Simulation summary

Formula  Space group  System  Method  Result  observed
barium antimonide Ba2Sb  Pnma  -  DFT (PBE)  V/N 43.3 Å³/atom  -
copper zinc oxide Cu2ZnO4  I41/amd  under biaxial strain of +2% in the (110) plane  DFT (PBE)  V/N 11.9 Å³/atom  -
CsCl-type cobalt aluminide  -  -  DFT (PBE)  mass density 6.150 g/cm3; average distance from each atom to its closest neighbor 2.470 Å; unit-cell edge length a 2.852 Å; average distance from the Al site to its 8 nearest neighbors 2.470 Å  density 6.14 g/cm³ (B2, from lattice parameters), a = 2.857 Å (CsCl type)
niobium ditelluride  -  2D form  DFT (LDA)  work function Φ 4.83 eV  -